r²SCANh gives GeTcO₄ (Cmmm) a calculated minimum direct band gap of 2.42 eV, a density of 6.41 g/cm³ and a formation energy ΔEcp relative to the most competing phases of 29 meV/atom.